We ran DFT (PBEsol) on InAl$_2$As$_3$ (#156) and found that its unit-cell parameter a is 4.107 Å and its lattice constant c is 10.07 Å.